First-principles data

HSE06 hybrid DFT predicts that a cobalt substitutional on silicon in 3C-silicon carbide (F-43m) (in its lowest form at each charge) (remark: the spin is unsure; it may have changed its form; not checked against measurements) has a transition level above the valence band top at +1% strain under uniaxial stress along [110] in the most favourable orientation (0/-1) of 1.293 eV. HSE06 hybrid DFT predicts that a nickel substitutional on boron in cubic boron nitride (in its lowest form at each charge) (remark: it may have changed its form; not checked against measurements) has a transition level above the valence band top at +1% strain under uniaxial stress along [110] in the most favourable orientation (0/-1) of 2.611 eV. HSE06 hybrid DFT gives Ag on C's site in C (Fd-3m) (in its lowest form at each charge) (remark: the spin is unsure; it may have changed its form) a transition level above the valence band top at +1% strain under uniaxial stress along [110] in the most favourable orientation (0/-1) of 3.177 eV.